First-principles data

orthorhombic Ga2Al2InCuO8 (space group Imm2); LDA (remark: doubtful: it includes the strain energy of another functional's geometry); mixing enthalpy with respect to F-43m CuInAl4O8 and F-43m CuInGa4O8 4.884 meV atom⁻¹